Calculated properties

According to PBE, Yb3BiN (Pm-3m) has a net magnetization of 0.00 μB/atom. At the r²SCAN level, Ca₇Zr₃Sb₂O₁₈ (P2₁/c, No. 14) shows a net magnetization of 0.00 μB/atom. According to PBE, CePt₂Be₂ (P3̄m1, No. 164) has a net magnetization of 0.09 μB/atom. According to r²SCAN, CuAl₂PN₄ (I4̄2m, No. 121) has a net magnetization of 0.00 μB/atom. At the HSEsol level, CdZnTe2 (P-4m2) shows a net magnetization of 0.00 μB/atom. At the r²SCAN level, Co₂Ni (R3̄m, No. 166) shows a net magnetization of 1.43 μB/atom. At the r2SCAN+U level, Na4Ba3V4O15 (R-3m) shows a net magnetization of 0.00 μB/atom. According to PBE, Sc₆Ni₅Al₇ (P6̄, No. 174) has a net magnetization of 0.00 μB/atom. According to r2SCAN+rVV10, RbMn2TaS4 (Cm) has a net magnetization of 0.00 μB/atom. According to r²SCAN, BaCu₂S₂ (Fmmm, No. 69) has a net magnetization of 0.00 μB/atom. At the HSE06+D3 level, LaYO₂I₂ (Pmma, No. 51) shows a net magnetization of 0.00 μB/atom. According to r²SCAN, BaRuPdSb2 (P4/nmm) has a net magnetization of 0.00 μB/atom. At the r²SCAN level, RhPSe (Pmn21) shows a net magnetization of 0.00 μB/atom. According to r²SCAN, ThNbN₃ (R3c, No. 161) has a net magnetization of 0.00 μB/atom. According to r²SCAN, WO₂Cl (C2/m, No. 12) has a net magnetization of 0.00 μB/atom. According to PBE, TaW₂BP₂ (Amm2, No. 38) has a net magnetization of 0.00 μB/atom.